First-principles data

crystal & symmetry & functional & remark & E$_{form}$ [eV/atom] \\
\hline
trigonal Pt$_4$ZrS$_5$Se$_5$ & No. 156 & MS-PBEl & doubtful: it includes the strain energy of another functional's geometry & -0.53 \\
orthorhombic Hf$_2$Zr$_2$CN$_3$ & No. 47 & PET-MAD-S 1.6 (machine-learned potential) & - & -1.77 \\
Ba2H3Br & P-3m1 & PBEsol & - & -1.07 \\
cubic gallium germanide Ga$_3$Ge & No. 225 & PBEsol & - & 0.08 \\
rhombohedral ordered Mg$_{0.2}$Cd$_{0.8}$Se$_{0.4}$Te$_{0.6}$ & No. 160 & r2SCAN & - & -0.73 \\
Nb2W3C2N3 & P3m1 & SOGGA11 & - & -0.63 \\
monoclinic MoSSe & No. 11 & r2SCAN+rVV10 & - & -0.79 \\
YInO3 & Pnma & LDA & doubtful: it includes the strain energy of another functional's geometry & -2.83 \\